## Sc5In2AlN8 (No. 21)
MGGAC results
theoretical largest energy gap near the Fermi level: 1.511 eV
theoretical energy separation between the highest filled and lowest empty states: 1.511 eV

## HgZn4Se2Te3(11-20) slab (No. 160), 4.2 Å thin film
AM05 results
CBM depth below vacuum: 3.0 eV

## RbKSe5 (Cm)
HSE06 results
E_form: -0.6 eV/atom

## PtIn2 (No. 225), Cd-for-Pt substitution (Cd_Pt), doped with 12.5% cadmium
MS0 results
density of states within about 0.4 eV of the Fermi energy: 0.390 states/eV per atom

## TiPt3Si6 (P3m1)
PBEsol results
B0: 159 GPa

## Mo4NiCuAl10 (No. 47), Zn-for-Al substitution (Zn_Al) (next to 6 Al, 2 Cu and 4 Mo), 1/20 substitution
r2SCAN+rVV10 results
density of states within about 0.4 eV of the Fermi energy: 0.332 states/eV per atom
near-EF spin polarization: -41.07 %
M_tot per cell: 1.977 μ_B
largest atomic spin magnetic moment: 0.682 μ_B

## RhAuIn4 (P4/mmm), (101) surface, 3.7 Å film
HSEsol results
theoretical VBM–CBM gap: 0.0 eV

## LaFeSn3 (I4mm), (100) surface, 7.0 Å film
r²SCAN results
magnetization M: 0.5 μ_B/atom

## BaCaAg2Zn2 (No. 12), Mg-for-Ca substitution (Mg_Ca), 1/4 substitution
vdW-DF3-opt2 results
density of states within about 0.4 eV of the Fermi energy: 0.594 states/eV per atom

## Pt2Te3 (R-3c)
HSE06 results
density of states within about 0.4 eV of the Fermi energy: 0.405 states/eV per atom

## YScCu2Ga2 (P-3m1), Ta substituting for Sc, 1 in 6
HSE06 results
density of states within about 0.4 eV of the Fermi energy: 0.422 states/eV per atom

## Ti2GaN (No. 194), Pb-for-Ti substitution (Pb_Ti), 1/16 substitution
r²SCAN results
substitutional energy: 5.3 eV

## Ga2Al2NP3 (R3m), (11-20) surface, 5.5 Å film
HISS results
CBM depth below vacuum: 4.4 eV

## TaNiSi (No. 166), Zn-for-Si substitution (Zn_Si), 1/8 substitution
r2SCAN-L results
density of states within about 0.4 eV of the Fermi energy: 0.575 states/eV per atom

## YScInN3(010) slab (No. 59), 4.7 Å thin film
r²SCAN results
CBM depth below vacuum: 2.1 eV

## PtSbSe(110) slab (No. 31), 9.6 Å thin film
HSE06 results
theoretical VBM–CBM gap: 0.0 eV

## PtNi3(010) slab (No. 12), 7.8 Å thin film
PBEsol results
mean distance to the closest neighbouring atom: 2.434 angstrom
distance between the top and bottom atomic planes of the slab: 6.476 angstrom
minimum distance between any two atoms: 2.392 angstrom

## Rb2LiAlH6 (No. 164), neutral Al on the Li site (Al_Li), 60-atom cell, chemical potentials of the pure elements
PBEsol results
defect formation energy: 2.9 eV

## GaSeS (No. 1)
PBEsol results
arithmetic mean of the Voigt and Reuss shear moduli: 18.22 GPa
E_VRH: 44.56 GPa
isotropic Poisson ratio (VRH): 0.223

## Ti6Ni2N (No. 12)
PBEsol results
remark: without LO-TO splitting
ω_max(Γ): 622 cm⁻¹

## Lu4Hf3O12 (No. 2)
HSE06 results
theoretical min. direct gap: 6.178 eV

## Cd3Hg3S4Se2 (P3m1), P substituting for Se (next to 4 Cd), 1 in 6
PBEsol+D3 results
remark: doubtful: the moment doesn't fit the electron count, so bands are partly filled on this k-mesh
M_tot per cell: 0.518 μ_B
largest atomic spin magnetic moment: 0.127 μ_B

## BaAuGa2(001) slab (No. 63), 7.2 Å thin film
PBEsol results
surface energy: 0.7 J m-2

## CsLaSTe (No. 160), Y-for-La substitution (Y_La), 1/13 substitution
r²SCAN results
substitutional energy: 0.4 eV

## Sc6RhAs2 (No. 189)
r2SCAN+SOC results
theoretical VBM–CBM gap: 0.0 eV

## CdHg2S3 (No. 9)
HSE06 results
theoretical largest energy gap near the Fermi level: 0.923 eV
theoretical energy separation between the highest filled and lowest empty states: 0.923 eV

## SrCa2MgAu4 (No. 166), Cu-for-Mg substitution (Cu_Mg), 1/4 substitution
AM05 results
density of states within about 0.4 eV of the Fermi energy: 0.480 states/eV per atom

## Sc2Pt8As (P4/mmm), neutral Pt vacancy (site 2 of 3), 33-atom cell, from the pure elements
BEEF-vdW results
remark: doubtful: it includes the strain energy of another functional's geometry
defect formation energy: 1.7 eV

## MnFeSn4 (No. 97), Cd-for-Mn substitution (Cd_Mn), 1/4 substitution
r2SCAN+rVV10 results
density of states within about 0.4 eV of the Fermi energy: 0.511 states/eV per atom
near-EF spin polarization: -17.55 %
M_tot per cell: 18.27 μ_B
largest atomic spin magnetic moment: 3.597 μ_B

## HfPtNiIn, (110) film, about 9 Å thick
PBEsol results
density of states within about 0.2 eV of the Fermi energy: 0.661 states/eV per atom

## Pt6AgIn (No. 123), neutral Pt on the In site (Pt_In), 32-atom cell, chemical potentials of the pure elements
PET-MAD-S 1.6 (machine-learned potential) results
defect formation energy: 1.7 eV

## CeSbTe (P4/nmm), (101) surface, 7.8 Å film
SevenNet-0 (machine-learned potential) results
surface energy: 0.5 J m-2